First-principles data

DFT-r2SCAN gives AgAlCr$_4$Se$_8$ (space group F$\bar{4}$3m) a shortest Al–Se bond length of 2.44 Å, a shortest Cr–Se bond length of 2.48 Å and a shortest Ag–Se bond length of 2.55 Å. DFT-r2SCAN gives ErNi2Ge2 (space group I4/mmm) a T$_c$ (μ* = 0.10, no 4f moments) of 1.1 K and a T$_c$ (μ* = 0.16, no 4f moments) of 0.28 K. r2SCAN+rVV10 gives InSbSe (space group Pm) (600 K) a 50% quantile of the κ$_L$-weighted phonon frequency distribution of 31 1/cm and a 90% quantile of the κ$_L$-weighted phonon frequency distribution of 71 1/cm. DFT-r2SCAN predicts that Al$_2$SeSi (space group I$\bar{4}$2d) (600 K) has a 50% quantile of the κ$_L$-weighted phonon frequency distribution of 63 1/cm and a 90% quantile of the κ$_L$-weighted phonon frequency distribution of 131 1/cm. DFT-r2SCAN predicts that BaMg$_3$O$_{14}$P$_4$ (space group P2$_1$/c) (600 K) has a κ$_{ph}$ ∥ a of 1.9 W m-1 K-1, a lattice thermal conductivity along [010] of 1.5 W m-1 K-1 and a lattice thermal conductivity κ$_l$ in the c direction of 2.0 W m-1 K-1. DFT-r2SCAN predicts that tetratin triphosphide (space group R$\bar{3}$m) has a per-axis rms displacement of Sn atoms from equilibrium at 298 K of 0.099 Å and a per-axis rms displacement of P atoms from equilibrium at 298 K of 0.092 Å. DFT-r2SCAN gives Cu$_2$S$_2$SiTe$_2$Zn (space group C2) an elastic constant C$_{44}$ of 43.0 GPa, an elastic constant C$_{55}$ of 30.3 GPa, an elastic constant C$_{66}$ of 45.2 GPa, an elastic constant C$_{15}$ of -13.0 GPa, an elastic constant C$_{25}$ of 2.3 GPa and an elastic constant C$_{35}$ of 10.7 GPa. r2SCAN and r2SCAN+rVV10 predicts that YInS3 (space group Ama2) (remark: signs depend on the cell's orientation) has an electronic contribution to the electro-optic coefficient r33 of 1.68 pm/V, an electronic contribution to the electro-optic coefficient r23 of -0.60 pm/V, an electronic contribution to the electro-optic coefficient r51 of -1.61 pm/V, an electronic contribution to the electro-optic coefficient r13 of -1.63 pm/V and an electronic contribution to the electro-optic coefficient r42 of -0.46 pm/V.